Calculated properties

* the reaction H2* → 2 H* on Rh(211) precovered with 2.2 (MeCp) per nm², 1.78 nm² cell: RPBE//rev-vdW-DF2 (remark: any barrier to entering the layer is left out; no saddle, as the path falls straight to the products) energy of the proposed path's top relative to the gas-phase reactant 0.04 eV